| Formula | Symmetry | Case | Theory | Remark | Result |
|---|---|---|---|---|---|
| Zr<sub>2</sub>Mn<sub>3</sub>Ir | R-3m | Mössbauer signal from 193Ir nuclei | DFT (r2SCAN) | - | quadrupole splitting ΔE<sub>Q</sub> of Ir -1.17 mm/s; principal EFG component V<sub>zz</sub> at the Ir site -7.17 ×10²¹ V/m²; asymmetry parameter of the electric field gradient at Ir 0.58 |
| W<sub>2</sub>MoTe<sub>2</sub>S<sub>4</sub> | P3m1 | - | r2SCAN+rVV10 shifted to the HSE06 gap | - | direct-transition absorption onset at α = 10 × 10⁴ cm⁻¹ 1.55 eV |
| h-BN | P63/mmc | interstitial Al | hybrid DFT (HSE06) | further charges may be stable | (1+/3+) level relative to the valence band maximum 1.61 eV; (1+/3+) level's depth below the conduction band minimum 3.91 eV; (0/1+) level relative to the valence band maximum 4.14 eV; (0/1+) level's depth below the conduction band minimum 1.38 eV; (1−/0) level relative to the valence band maximum 4.70 eV; (1−/0) level's depth below the conduction band minimum 0.82 eV |
| trigonal BaSi<sub>2</sub> | - | - | HSE06 + spin-orbit coupling | - | intrinsic σ/τ at 300 K 230 ×10¹⁸ per Ω m s; intrinsic σ/τ at 600 K 230 ×10¹⁸ per Ω m s; intrinsic σ/τ at 900 K 240 ×10¹⁸ per Ω m s |
| Y4Mg3Fe | P4/mmm | - | DFT (r2SCAN) | - | E<sub>form</sub> -0.02 eV atom⁻¹ |
| Fd-3m Ge(110) on Pm-3m Ca3BiN(110) | - | - | r2SCAN+rVV10 with HSE06 band edges | this method missed its lab check | band offset VBM(film) − VBM(substrate) 0.07 eV |
| Zn<sub>0.25</sub>Cd<sub>0.75</sub>SnAs<sub>2</sub> | I-42d | statistically disordered mixed crystal | hybrid DFT (HSE06) | - | computed band-gap energy (incl. SOC) 0.30 eV; computed E<sub>g</sub> bowing factor 0.12 eV |
| CoPt12Ga3 | P4/mmm | - | r2SCAN + spin-orbit coupling | - | MAE per unit volume 0.25 MJ/m³; MCA energy 0.37 meV per magnetic atom |
| SrMg<sub>2</sub>As<sub>2</sub> (0001) (P-3m1)/silicon (111) (Fd-3m) interface | - | - | r2SCAN+rVV10 | - | work of separation (WoS) 1.28 J/m²; interface dipole barrier -1.20 eV |
| ordered In<sub>0.5</sub>Al<sub>0.5</sub>Sb | P-4m2 | interstitial H atom (H<sub>i</sub>) | DD-RSH-CAM | - | (1−/1+) level relative to the valence band maximum 0.51 eV; (1−/1+) level's depth below the conduction band minimum 0.83 eV |
| ordered In<sub>0.25</sub>Ga<sub>1.75</sub>O<sub>3</sub> | P-1 | Mg replacing In (Mg<sub>In</sub>), defect formation energy minimized over growth conditions | r2SCAN with HSE06 band edges | further charges may be stable | E<sub>form</sub> (E<sub>F</sub> at midgap) 1.11 eV |
| Ti<sub>3</sub>Fe<sub>8</sub>In | R3m | - | r2SCAN + spin-orbit coupling | - | MAE per unit volume -0.16 MJ/m³; MCA energy -0.018 meV per magnetic atom |
| La8RuRh2Ir | P2/m | 193Ir Mössbauer spectrum | DFT (r2SCAN) | - | quadrupole splitting ΔE<sub>Q</sub> of Ir 1.86 mm/s; principal EFG component V<sub>zz</sub> at the Ir site 12.0 ×10²¹ V/m²; asymmetry parameter of the electric field gradient at Ir 0.06 |
| Ca2IrIn8 | P4/mmm | - | DFT (r2SCAN) | - | principal EFG component V<sub>zz</sub> at the Ir site 1.39 ×10²¹ V/m²; asymmetry parameter of the electric field gradient at Ir 0.00 |
| CrGeS3 | P21/m | - | r2SCAN + spin-orbit coupling | - | m<sub>orb</sub>(Cr) for M ∥ b -0.016 μ_B; m<sub>L</sub>(Cr) with the spin axis along [1 0 0.29] -0.015 μ_B |
| MgTa2O6 | P42/mnm | W on Ta's site, in the growth that favours it most | r2SCAN with HSE06 band edges | - | E<sub>form</sub> (E<sub>F</sub> at midgap) -0.53 eV |
| SrCa<sub>2</sub>IrO<sub>6</sub> | P2<sub>1</sub>/c | - | DFT (r2SCAN) | - | principal EFG component V<sub>zz</sub> at the Ir site -6.87 ×10²¹ V/m²; asymmetry parameter of the electric field gradient at Ir 0.56; absolute value of the nuclear quadrupole coupling constant of iridium 136 MHz; max. NQR freq. (Ir) 71.2 MHz |
| SrAgTeF | P4/nmm | - | HSE06 + spin-orbit coupling | - | intrinsic σ/τ at 900 K 2e-05 ×10¹⁸ per Ω m s |
| CeHf<sub>3</sub>O<sub>8</sub> | P-1 | holes | r2SCAN + spin-orbit coupling | - | maximum PF/τ at 900 K 16 ×10¹⁰ W/(m K² s) |
| NaNp<sub>2</sub>F<sub>8</sub> | P-1 | - | hybrid DFT (HSE06) | - | computed bandgap 0.15 eV |
| diamond (C) | - | As on a lattice site complexed with Ge on a lattice site (As<sub>C</sub>–Ge<sub>C</sub>) | hybrid DFT (HSE06) | - | (0/1+) level relative to the valence band maximum 4.79 eV; (0/1+) level's depth below the conduction band minimum 0.52 eV |
| BaMgO2 | P4/nmm | interstitial Ba, in the growth that favours it most | r2SCAN with HSE06 band edges | further charges may be stable | energy of formation for net charge +2 with the electron chemical potential at the VBM -1.88 eV |
| a-Si<sub>3</sub>N<sub>4</sub> | - | Ru replacing Si (Ru<sub>Si</sub>) | hybrid DFT (HSE06) | this method failed its lab check in oxides; a learned potential made the glass; the carrier often lies away from the defect | σ of ε(+2/+1) − E<sub>VBM</sub> over sites 0.24 eV |
| Y<sub>4</sub>RhBi | P2<sub>1</sub>/m | - | DFT (r2SCAN) | - | second-order elastic constant C<sub>46</sub> 1.5 GPa |